According to r²SCAN, La2RhAl3 (R-3m) has a 3p orbital population per Al atom (occupied states) of 2.0 and a mean energy of the filled aluminum 3p states measured from the Fermi level of -2.67 eV. At the r²SCAN level, BaNiScS3 (Cmcm) shows a mean atoms-in-molecules (AIM) charge on Ba of 1.47 e, a mean atoms-in-molecules (AIM) charge on Ni of 0.45 e, a mean atoms-in-molecules (AIM) charge on Sc of 1.83 e and a mean atoms-in-molecules (AIM) charge on S of -1.25 e. At the r²SCAN+rVV10 level, the rubidium cerium protactinium selenide Rb₂Ce₂PaSe₆ (C2/m, #12) shows a me*[100] of 20 mₑ and an electron mass parallel to the b-axis of 21 mₑ. According to r²SCAN+rVV10, the potassium indium uranium sulfide K₃InU₃S₈ (R3̄m, #166) has a local magnetic moment on U of 2.30 μ_B. According to r²SCAN, C14 Laves phase CaCd₂ has an optical absorption per unit volume of a small spherical particle in water between 400 and 700 nm of 29 μm²/μm³ and an optical absorption per unit volume of a small spherical particle in water between 700 and 1350 nm of 3.7 μm²/μm³. At the r²SCAN+rVV10 level, BaAsN (C2/m, #12) shows a reflectance dip wavelength of 500 nm and a reflectance R(λ_dip) of 19 %. According to r²SCAN, TaNb₂Sn intermetallic (P4₂/mmc, #131) has a mean atoms-in-molecules (AIM) charge on Ta of 0.24 e, a mean atoms-in-molecules (AIM) charge on Nb of 0.35 e and a mean atoms-in-molecules (AIM) charge on Sn of -0.94 e. At the r²SCAN level, CaAu₃Al₂ intermetallic (Pnma, #62) shows a g(EF) of 0.37 per eV per atom. According to r²SCAN, the palladium platinum aluminum germanide Pd₃PtAl₃Ge (R3, #146) has a density of states at the Fermi level with spin-orbit coupling of 0.23 per eV per atom. According to r²SCAN, Sr₆Pt(CN₂)₂N₃ (P2₁2₁2, #18) has a conduction-band density-of-states effective mass of 9.8 mₑ, a CB effective density of states at 300 K of 7.7e+20 cm^-3, an energy distance to the next-lowest conduction band with the same spin orientation of 0.00 eV, a mh* of 12 mₑ, a DOS effective mass m*_DOS (holes) of 7.3 mₑ and a 300 K effective density of valence-band states NV of 4.9e+20 cm^-3. According to r²SCAN+rVV10, the potassium lead bromide K₂Pb₃Br₈ (C2/m, #12) has an E_f of -1.31 eV/atom. At the r²SCAN+rVV10 level, the thallium lead mercury oxide Tl₂PbHgO₂ (P2₁/m, #11) shows a principal component of the electric field gradient at the lead site of -23.4 ×10²¹ V/m², an EFG asymmetry (Pb) of 0.03, a principal component of the electric field gradient at the oxygen site of 0.98 ×10²¹ V/m², an EFG asymmetry (O) of 0.73, an O quadrupolar coupling constant CQ (absolute value) of 0.604 MHz and a max. NQR freq. (O) of 0.167 MHz.